[PBEsol] trigonal Ru3CuAl2 [P-3m1, trigonal] (remark: without LO-TO splitting): highest Γ-point phonon frequency = 352 cm-1